monoclinic FeMnNiPd [C2/m] by r2SCAN => DOS within ~0.4 eV of EF 0.770 states/eV per atom, DOS spin polarization near EF -30.27 %, largest atomic spin magnetic moment 3.422 μ_B
γ-Ti3O5 [C2/c], F substituting for O (site 1 of 3), 1 in 20 by GFN1-xTB (tight binding) (remark: doubtful: the average over energy may be far from the value at the Fermi level itself, and can even change the other way) => DOS within ~0.4 eV of EF 1.413 states/eV per atom
tetragonal CoPdPtV [I-4m2], Rh_Co defect, 1 out of 8 by r2SCAN (remark: doubtful) => DOS within ~0.4 eV of EF 0.702 states/eV per atom, DOS spin polarization near EF -54.04 %, net spin magnetic moment per cell 1.734 μ_B, largest atomic spin magnetic moment 1.929 μ_B
Hf2Pt3Ni3 [P63/mmc], neutral Pt vacancy, 48-atom cell by r2SCAN => DOS within ~0.4 eV of EF 0.220 states/eV per atom
orthorhombic C8NbTa4V3 [Pmm2], B_C defect (site 4 of 6), 1 out of 16 by HISS (remark: doubtful: the cell isn't fully relaxed) => DOS within ~0.4 eV of EF 0.248 states/eV per atom
rhombohedral AlBaZn2 [R-3m], Al_Zn⁰ defect, 32-atom host supercell by PBEsol => DOS within ~0.4 eV of EF 0.631 states/eV per atom
orthorhombic C2Hf4N3Ti [Immm], P_C defect, 1 out of 6 by r²SCAN+SOC => DOS within ~0.4 eV of EF 0.323 states/eV per atom
rhombohedral In3Se4 [R-3m], Pt_In defect (6-fold site), 1 out of 12 by r²SCAN+rVV10 => DOS within ~0.4 eV of EF 0.145 states/eV per atom
hexagonal CInNbTa [P-6m2] by HSE12s => DOS within ~0.4 eV of EF 0.353 states/eV per atom
eta2-AlCu [C2/m], Hg substituting for Al (next to 3 Al and 8 Cu), 10% Hg by r²SCAN+SOC => DOS within ~0.4 eV of EF 0.215 states/eV per atom
tetragonal MnRh3Zr4 [P4/mmm] by LDA => DOS within ~0.4 eV of EF 0.808 states/eV per atom
cubic Hf2MoPt [Fm-3m] by PBEsol => DOS within ~0.4 eV of EF 0.412 states/eV per atom
magnetite (Fe3O4) [Fd-3m], Re_Fe defect (6-fold site), x_Re = 16.7% by PBEsol (remark: doubtful) => DOS within ~0.4 eV of EF 0.738 states/eV per atom, DOS spin polarization near EF -78.73 %, net spin magnetic moment per cell 19 μ_B, largest atomic spin magnetic moment 3.491 μ_B
tetragonal AsSbU [P4/nmm], La_U defect, 1 out of 8 by PBEsol => DOS within ~0.4 eV of EF 1.732 states/eV per atom, DOS spin polarization near EF 10.92 %, net spin magnetic moment per cell 2.006 μ_B, largest atomic spin magnetic moment 1.629 μ_B
monoclinic Se3Sn6Te2 [C2] by AM05 => DOS within ~0.4 eV of EF 0.387 states/eV per atom
NiAs-type ScTe, Sn_Sc defect, 1 out of 24 by r²SCAN+rVV10 => DOS within ~0.4 eV of EF 0.739 states/eV per atom
Ti2CGe [R-3m], W substituting for Ti, 1 in 14 by r²SCAN+SOC => DOS within ~0.4 eV of EF 0.533 states/eV per atom
tetragonal CuFe3Rh4 [P4/mmm] by N12 => DOS within ~0.4 eV of EF 1.054 states/eV per atom, DOS spin polarization near EF -4.46 %, largest atomic spin magnetic moment 2.986 μ_B
tetragonal ordered Ba1.5Ca0.5Mg [P4/mmm] by vdW-DF-C09 => DOS within ~0.4 eV of EF 1.025 states/eV per atom
Se5V, Mo_V defect in a sheet, 1 out of 6 by PBEsol (remark: doubtful) => DOS within ~0.4 eV of EF 0.368 states/eV per atom
L12 Fe3Ge, Ni_Fe defect, 1 out of 24 by r²SCAN+rVV10 => DOS within ~0.4 eV of EF 0.484 states/eV per atom, DOS spin polarization near EF -10.39 %, net spin magnetic moment per cell 60.51 μ_B, largest atomic spin magnetic moment 2.767 μ_B
trigonal Co3Ni5Ru2 [P3m1], Pt_Ni defect (site 4 of 5), x_Pt = 6.67% by r2SCAN => DOS within ~0.4 eV of EF 1.095 states/eV per atom, DOS spin polarization near EF -37.88 %, largest atomic spin magnetic moment 2.043 μ_B
Sr2PdCuAs2 [P-6m2], La substituting for Sr, 1 in 8 by r2SCAN (remark: doubtful: the k-mesh, or the interpolation on it, may be too coarse) => DOS within ~0.4 eV of EF 0.184 states/eV per atom
W2Mo2Ir3Pt [Pmm2], neutral Ir vacancy (site 3 of 3), 32-atom cell by PBEsol => DOS within ~0.4 eV of EF 0.602 states/eV per atom
monoclinic Co4FeNi2Pd [Pm] by r2SCAN => DOS within ~0.4 eV of EF 0.882 states/eV per atom, DOS spin polarization near EF -67.91 %, largest atomic spin magnetic moment 3.005 μ_B, ΔH_mix relative to FeCo4Pd3 (Pm) and FeCo4Ni3 (Pm) 14.10 meV/atom
cubic IrMgSc2 [Fm-3m] by LDA => DOS within ~0.4 eV of EF 0.686 states/eV per atom
Ca3Co2O6 [R-3c] by PBEsol => DOS within ~0.4 eV of EF 0.465 states/eV per atom, DOS spin polarization near EF -65.28 %, largest atomic spin magnetic moment 2.708 μ_B; vs measured: ordered moment = 5.3 μB (for Co, CoII site, long-period incommensurate structure, moments along c, neutron diffraction)
romarchite (OSn) by vdW-DF3-opt1 => DOS within ~0.4 eV of EF 0.044 states/eV per atom
Co5Ga6 [C2/m] by HSE06 => DOS within ~0.4 eV of EF 0.291 states/eV per atom
orthorhombic S3SeSnV [Ima2], Cl_Se defect, x_Cl = 16.7% by PBEsol => DOS within ~0.4 eV of EF 0.513 states/eV per atom, DOS spin polarization near EF 24.78 %, net spin magnetic moment per cell 4.66 μ_B, largest atomic spin magnetic moment 0.840 μ_B
tetragonal Bi9CaLa2 [P4/mmm], H_i⁰ defect, 24-atom host supercell by r2SCAN => DOS within ~0.4 eV of EF 0.513 states/eV per atom
Sr2Rh4Sn3Sb [P-4m2], neutral Sn vacancy (4-fold site), 30-atom cell by rev-vdW-DF2 => DOS within ~0.4 eV of EF 0.608 states/eV per atom